Simulation summary

compound & symmetry & case & functional & result \\
\hline
Se8TiZr3 & Cmmm, no. 65 & +1.5% strain applied along the [010] axis & PBEsol & energy relative to the unstrained structure 2.233 meV/atom; uniaxial stress (tension positive) 1.980 GPa \\
divanadium pentoxide (V2O5) & Pbam, no. 55 & under +3% shear between [010] and [001] & r2SCAN & energy relative to the unstrained structure 1.415 meV/atom; shear stress 1.120 GPa \\
Cu8Pd & I4/mmm, no. 139 & under uniaxial strain of +2.4% in the [001] direction, other dimensions fixed & MEAM (force field) & energy relative to the unstrained structure 3.789 meV/atom; uniaxial stress (tension positive) 4.164 GPa \\
AsBa2BiZn & P21/m, no. 11 & (010) in-plane biaxial strain of -1% & r2SCAN & energy relative to the unstrained structure 1.424 meV/atom; average in-plane stress (tensile positive) -0.566 GPa \\